Computed values

With r2SCAN-D4//ωB97X-D3(BJ), we obtain for the gas-phase dissociative ionization e⁻ + HfCl3(Me-amd) → HfCl2(Me-amd) + Cl⁺ + 2 e⁻ (Me-amd: N,N'-dimethylacetamidinato) (remark: not checked against measurements) a thermochemical threshold energy at 0 K of 18.22 eV.
With r2SCAN+rVV10, we obtain for a freestanding (112)-oriented tetragonal HfO₂ (P42/nmc) thin film with a thickness of 8 cation layers (Miller indices refer to a 3.6 × 3.6 × 5.2 Å cell, 3 O per 36 Å² cell on each surface replaced by 2 F each) (remark: not checked against measurements; the film left that phase as it relaxed, and what it became depends on the search) an excess energy per surface area (mean of both faces, relative to the crystal and free HF and H2O at 0 K) of -1.183 J/m², an energy relative to the bulk monoclinic (P21/c) phase and free HF and H2O at 0 K of -208.0 meV per cation, an energy change from the bare film (per O replaced by 2 F, taking up HF and giving off H2O, negative if favorable) of -2.475 eV and a magnitude of the difference between its faces' vacuum levels of 0.01 eV.
With RPBE//r2SCAN+rVV10, we obtain for the etch step (*Si)SiF3 + HF(g) → *SiH + SiF4(g) (HF breaking the last Si-Si back bond; once the site has reacted with 2 HF) on H-terminated Si₀.₅Ge₀.₅(100)-(2×1) with one H per dimer atom (on the Si atom starting with three Si–F bonds (1.58, 1.59, 1.59 Å) and one Si–Si bond (2.33 Å), rupture of the 2.33 Å bond, 1.22 nm² per cell) (remark: r2SCAN+rVV10 missed its lab check on barriers; may include the relief of strain in an etched pit; one random arrangement of the alloy) a reverse barrier (from the adsorbed products) of 3.08 eV.
Calculations on the reaction cyclo[CH2CH2CHCHCH]* → CpH* + H* on Al-terminated θ-CuAl2(001) with r2SCAN+rVV10//rev-vdW-DF2 (remark: the same calculation in rev-vdW-DF2 missed its lab check) yield an activation barrier from the adsorbed reactant of 1.14 eV.
With transition-state theory on r2SCAN+rVV10, we obtain for (cyclopentadienyl)tris(dimethylamido)hafnium adsorbed on a full inhibitor layer of isopropanol (bound by iPrOH → C3H7O* + ½ H2; 3.8 per nm²), less one molecule per cell, on bare Ru(0001) surface (surface cell area 1.57 nm²) (remark: not checked against measurements; with estimated vibrations) a Arrhenius activation energy of molecular desorption (250 °C) of 1.57 eV, a log10 of the prefactor of molecular desorption in s⁻¹ (250 °C) of 23.9, a log10 of the rate constant of molecular desorption in s⁻¹ (150 °C) of 5.1, a log10 of the rate constant of molecular desorption in s⁻¹ (250 °C) of 8.7 and a log10 of the rate constant of molecular desorption in s⁻¹ (350 °C) of 11.1.
With RPA@PBEsol//r2SCAN+rVV10, we obtain for θ-TaN(0001) with a full layer of NH in the next N sites and adsorbed NH₃ (molecular adsorption, coverage 1.12 nm⁻²) (remark: not checked against measurements; an idealized termination) an adsorption energy (negative if bound) of -0.15 eV.
With scalar-relativistic LDA, we obtain for an isolated neutral F–K atom pair (lowest potential curve found, separated-atom asymptote set to zero) (remark: not checked against measurements) an interaction energy (0.9 Å apart) of 47.66 eV, an interaction energy (1 Å apart) of 29.03 eV, an interaction energy (1.1 Å apart) of 18.04 eV, an interaction energy (1.2 Å apart) of 10.87 eV, an interaction energy (1.3 Å apart) of 5.647 eV and an interaction energy (1.4 Å apart) of 1.725 eV.
Calculations on B2 YRh (DFT-r2SCAN optimised crystal structure) with LAK + Boltzmann transport with a constant mean free path (remark: the same calculation in r2SCAN missed its lab check; the mean Hall coefficient's sign depends on the scattering that is assumed) yield an ordinary weak-field Hall coefficient at 295 K (negative if electron-like) of 0.286 ×10⁻¹⁰ m³/C.
With r2SCAN-D4//ωB97X-D3(BJ), we obtain for the reactant complex of the gas-phase reaction H2O + Si(OH)3(Si(OH)3) → SiH(OH)3 + Si(OH)4 (singlet; second reactant: a molecular model of an oxygen vacancy, which is an Si-Si bond; surface modeled: silica) (remark: not checked against measurements) an enthalpy at 298 K relative to the separated reactants of -42.1 kJ/mol.
With r2SCAN+rVV10 on rescaled rev-vdW-DF2 geometries, we obtain for a single Ru_Si defect in the first atomic layer of Ni/Si-terminated NiSi(111) (b < a < c setting, Ru relaxes off-site) (remark: the same calculation in rev-vdW-DF2 missed its lab check on pure metals; a whole plane shifted sideways, so it may depend on the slab's size; metastable, as a structure with a displaced host atom lies lower) a substitution energy (Ru taken from solid Ru, Si returned to solid Si) of 1.82 eV and a segregation energy (from the like site 4.9 Å deep, negative if this site is favored) of -0.73 eV.
With DFT-HSE06, we obtain for a Si vacancy near the interface of SiO2 on Si(001) under 1.5% biaxial tension (2.1 Å from interface 1 into the Si, bonded to 4 Si atoms) (remark: one site in one model; a metastable level; the defect moves or rebonds away from this site; includes a wider rearrangement of the stack; this method missed its lab check; includes rebonding) a mass-weighted displacement ΔQ between the charge states (+2/+1) of 5.4 amu^½ Å.
With LAK, we obtain for Pt₅TlP [P4/mmm] (DFT-r2SCAN optimised crystal structure) a product ρλ of resistivity and mean free path (constant mean free path, along a) of 30.1 ×10⁻¹⁶ Ω m², a product ρλ of resistivity and mean free path (constant mean free path, along c) of 21.1 ×10⁻¹⁶ Ω m² and a product ρλ of resistivity and mean free path (constant mean free path, from the conductivity's mean over directions) of 26.3 ×10⁻¹⁶ Ω m².
Calculations on AlHI₂ adsorbed on the Al/Co-terminated CoAl(110) surface with RPBE//rev-vdW-DF2 (remark: the same calculation in rev-vdW-DF2 missed its lab check on binding energies; an adsorbate has partly split; some starts fell apart, so it may be short-lived) yield a harmonic free energy of adsorption at 10 Pa (200 °C) of -0.79 eV, a harmonic free energy of adsorption at 10 Pa (300 °C) of -0.52 eV and a harmonic free energy of adsorption at 10 Pa (400 °C) of -0.25 eV.
Calculations on a single Cu adatom on Mo(110) with Cr in a quarter of its top layer with transition-state theory on r2SCAN+rVV10 with PBEsol's prefactor (remark: not checked against measurements; the added element's arrangement is assumed) yield a rate per path of hopping in the easiest direction (25 °C) of 8.3e+06 s⁻¹, a rate per path of hopping in the easiest direction (100 °C) of 1e+08 s⁻¹, a rate per path of hopping in the easiest direction (250 °C) of 1.7e+09 s⁻¹ and a rate per path of hopping in the easiest direction (400 °C) of 8e+09 s⁻¹.
Calculations on a Ga atom (bonded to 5 O at 1.88 to 2.12 Å) in amorphous mixed oxide of indium, gallium and zinc in the atomic proportions 1:2:1 (quenched sample no. 1, free of defects) with LAK on r2SCAN geometries (remark: such values missed their lab check; a learned potential made the glass) yield a quadrupole coupling C_Q of ⁷¹Ga of 12.6 MHz.
With DFT-r2SCAN, we obtain for one N atom replacing one O atom in a-InGaZnO₄ at a reduced density of 4.75 g/cm³ (O site with d(O–Zn) = 2.06 Å and d(O–In) = 2.07, 2.09 Å in the defect-free cell, ε_F at CBM, μ = ½E(N₂) and ½E(O₂)) (remark: a learned potential made the glass; not checked against measurements, and a related check on crystals missed; a single hole may be bound too weakly; one site in one model) a formation energy (charge 0) of 4.15 eV.
Calculations on the Al self-interstitial (Alᵢ) in Re₂Al [I4/mmm] with RPBE + transition-state theory with r2SCAN vibrations (remark: the same calculation in r2SCAN missed its lab check on diffusion in compounds; a lower path may exist) yield a log10 of the defect's own diffusion coefficient in cm²/s at 300 °C (in the basal plane) of -4.3.
With PBE0-D3(BJ)/SMD//B3LYP-D4, we obtain for the H₃PO₄-induced splitting of the Si–N bond in a water-solvated silicon nitride cluster (Si(NH₂)₂F-N(SiH₃)₂) (explicit solvation by 3 further H2O, 1 mol dm⁻³ etchant, by an associative mechanism) (remark: this method missed its lab check; in ωB97M-V/SMD it lies below a neighboring minimum, so is no barrier from that side) a Gibbs energy of the fourth transition state relative to the separated reactants (H transfer, 25 °C) of -72.1 kJ/mol.
With ωB97M-V//ωB97X-D3(BJ), we obtain for the gas-phase dissociative ionization e⁻ + NbEtF4 → NbF4⁺ + C2H5 + 2 e⁻ (remark: not checked against measurements) a thermochemical threshold energy at 0 K of 10.42 eV.
With CCSD(T)//ωB97X-D3(BJ), we obtain for gaseous AlMe(NHMe) (name: methyl(methylamido)aluminium) (remark: not checked against measurements) a vertical ionization energy of 7.18 eV, an adiabatic ionization energy of 6.34 eV, a vertical electron affinity of 0.69 eV, an adiabatic electron affinity of 1.03 eV and an anion vertical detachment energy of 1.27 eV.
With HISS, we obtain for interstitial O near the interface of HfO₂/SiO₂ on Si(001) (3.5 Å into the Si from interface 1, the upper (001) face of Si against SiO2, bonded to 2 Si at charge 0) (remark: one site in one model; shallow levels aren't counted) a stable charge across the gap of Si of 0.00 e.
Calculations on the asymmetric 43.2° grain boundary (5 -8 4)/(-10 -2 1) (Σ35) in fcc Ir with RPBE (remark: not checked against measurements) yield a grain boundary energy of 1.9 J/m².
Calculations on Ta migration by the vacancy mechanism in NiAl [Pm-3m] (on Ni's site, paired with a vacancy of Ni, rich limits set by the pure elements or spontaneous vacancies, ignoring other compounds) with DFT-r2SCAN (remark: this method missed its lab check; an upper bound; diffusion in real samples may be far faster) yield an activation energy of diffusion with equilibrium vacancies (Ni-rich) of 3.71 eV and an activation energy of diffusion with equilibrium vacancies (Al-rich) of 2.65 eV.
Calculations on the reaction Si-H* + MoCl5 → Si-MoCl4* + HCl at a full inhibitor layer of butylphosphonic acid (bound by BuPO3H2 + H* → PC4H10O3* + H2; 5.1 per nm²), less one molecule per cell, on Si(100) (2×1) reconstructed surface with every dimer atom capped by one H (surface cell area 1.18 nm²) with optB88-vdW//r2SCAN+rVV10 (remark: not checked against measurements) yield a reaction energy (from the separated reactants to the adsorbed products) of 2.30 eV.